Computed values

Q: What does hybrid DFT (HSE06) give for neutral V_Co in IrCoCu2Al6 [P3m1, #156] (40-atom supercell)?
A: The density of states within about 0.4 eV of the Fermi energy is 0.206 states/eV per atom.